Simulation summary

crystal, space group, method, result
ZrCr2ScF12, "P1, triclinic", r²SCAN+U, magnetic moment 0.44 μB/atom
LiPN2, Pna21, r2SCAN, magnetic moment 0.00 μB/atom
OsAlO4, "P2/c, monoclinic", r2SCAN, magnetic moment 0.00 μB/atom
BiPbTh, "P4/nmm, tetragonal", r²SCAN+rVV10, volume 31.3 Å³/atom
Fe3MgB8O16, "P2, monoclinic", r²SCAN+U, largest atomic moment 3.48 μB; magnetisation 0.00 T; lead of parallel spins over the best other order -10 meV per magnetic atom
Sn3Ca5, "P6_3/mcm, hexagonal", r2SCAN, volume 32.3 Å³/atom
BaAgC3N3, "P2_1/m, monoclinic", r2SCAN, calculated least direct gap 3.18 eV
RbNaTe2, P63/mmc, HSE06, calculated least direct gap 1.10 eV
hambergite (Be2BO4H), -, HSE06, calculated least direct gap 7.87 eV
L21 InTiPd2, -, PBEsol+DMFT at 600 K with a fixed double counting, "magnetic ions' share of the states at the poorer edge of the gap by DMFT, taken as 0 if there is no gap or a wide band sets it 0.0 %"
Ga4TaHf4Y, "P4/m, tetragonal", r2SCAN, magnetic moment 0.00 μB/atom
Cu3CsO2, "P-3m1, trigonal", "HSE06, on r²SCAN's cells", HSE06 gap's slope with pressure -61.1 meV per GPa